Simulation summary

crystal  symmetry  system  method  remark  result  experimental value
La5BaS8  I-4  -  r²SCAN  -  average volume per atom 24.8 Å³ per atom  -
GaNiPtMn  F-43m  at 4 GPa  MACE-MPA-0 (machine-learned potential)  -  average volume per atom 13.5 Å³ per atom  -
Pt5Al3  Cmmm  -  EAM (force field)  doubtful: it relaxed to a cell whose proportions differ from the given one's by over 8%  bulk modulus 216 GPa  -
Ta2NaKO6  Amm2  -  PBEsol  -  average volume per atom 12.5 Å³ per atom  -
POF  P21  -  rVV10  -  lattice parameter a 4.529 Å; cell length b 4.402 Å; cell parameter along the c axis 4.935 Å; mass density 2.345 g/cc; avg. NN distance r_NN 1.630 Å; β angle of the conventional unit cell 108.2 degrees  -
Pd4Si  P4/nmm  -  PBEsol  -  ΔH_f -0.47 eV/atom  -
AlGa2B3N6  P-62m  -  SCAN  doubtful: the result may owe much to the strain of another method's geometry  m_e* 0.85 m₀  -
CsLi3Ta4Se12  Im-3  -  MACE-MPA-0 (machine-learned potential)  -  ΔH_f -0.70 eV/atom  -
PbGeSi3  Imm2  -  PBEsol  -  average volume per atom 23.8 Å³ per atom  -
Bi2RuAlO6  R-3  +1.5% biaxial strain in the (0001) plane, other dimensions held  HSEsol  -  magnetization M 0.10 Bohr magnetons per atom  -
SnSSe  Ima2  -  PBEsol+D3  doubtful: it relaxed to a cell whose proportions differ from the given one's by over 8%  average volume per atom 28.8 Å³ per atom  -
AgNi6Rh  P4/mmm  -  PBEsol  -  average volume per atom 11.6 Å³ per atom  -
Cu3BrI2  Imm2  -  r²SCAN  -  ΔH_f -0.36 eV/atom  -
Ga4PAs3  Amm2  -  PBEsol  -  m_e* 0.05 m₀  GaP0.25As0.75 (alloy, F-43m): electron mass 0.15 m_e (5.7e+18 carriers per cm³, 300 K, n-type, reflectivity and Faraday rotation)
Ti4Se7Te  P3m1  -  LDA  -  average volume per atom 20.5 Å³ per atom  -
Cu2SnO4  C2/m  -  MACE-MPA-0 (machine-learned potential)  -  lowest zone-center optical phonon frequency (negative if imaginary) 94.46 cm⁻¹  -